Calculated properties

When the (11-20) surface of SrAlSnH in P3m1 (6.7 Å film) is calculated with HSE06, the calculated electronic band gap is 0.44 eV.
We ran PBE on the (001) surface of MoCrSi2 in P21 (14.1 Å film) and found that its calculated electronic band gap is 0.00 eV.